Calculated properties

formula, symmetry, method, remark, result
KLiTl2O2, Cm, EV93, -, hole mass (harmonic mean over directions) 1.638 m_e
MgBeSnPbP2As2, P1, DFT-HSE06, -, hole mass (harmonic mean over directions) 0.188 m_e; energy of mixing from MgBeSn2P2As2 and MgBePb2P2As2 in the P1 structure -4.859 meV/atom
K2CdThS4, P2/m, DFT-HSE06, -, hole mass (harmonic mean over directions) 0.786 m_e
RbAlIn2I6, R3, DFT-PBEsol, -, hole mass (harmonic mean over directions) 0.912 m_e; elastic constant C11 16.76 GPa; elastic constant C12 15.66 GPa; elastic constant C13 11.09 GPa; elastic constant C33 12.68 GPa
SrScPO, Pmc21, DFT-PBEsol, -, hole mass (harmonic mean over directions) 0.494 m_e
Sr2Sn4Sb3As, Cm, DFT-r2SCAN, doubtful: the gap is so narrow that the bands may be inverted, hole mass (harmonic mean over directions) 0.383 m_e
Sr2AlVO6, Fm-3m, HLE16, doubtful, hole mass (harmonic mean over directions) 1.332 m_e
BaSn2S3, I4/mmm, DFT-r2SCAN, -, hole mass (harmonic mean over directions) 0.139 m_e
TiSi2C3, P3m1, TM, -, hole mass (harmonic mean over directions) 0.767 m_e
VCoSi, F-43m, DFT (LDA), -, hole mass (harmonic mean over directions) 0.630 m_e; shear modulus (Hill average) 117.3 GPa; Young's modulus (Hill average) 299.3 GPa; elastic constant C11 368.4 GPa; elastic constant C12 148.8 GPa
CsLiTeO4, F-43m, v2-sregTM, doubtful, hole mass (harmonic mean over directions) 2.502 m_e
InGeS3, C2/m, r²SCAN+D3(BJ), doubtful, hole mass (harmonic mean over directions) 0.842 m_e
ordered Ga0.4Al0.6N, R3m, SG4, -, hole mass (harmonic mean over directions) 0.622 m_e
Ca2BiBr, R-3m, optB88-vdW, -, hole mass (harmonic mean over directions) 0.320 m_e; shear modulus (Hill average) 14.87 GPa; Young's modulus (Hill average) 37.76 GPa; elastic constant C11 52.65 GPa; elastic constant C12 19.94 GPa
beryllium peroxide, Pa-3, DFT-r2SCAN, doubtful, hole mass (harmonic mean over directions) 1.089 m_e
Sc3In3ZrSe8, R-3m, HLE16, -, hole mass (harmonic mean over directions) 0.269 m_e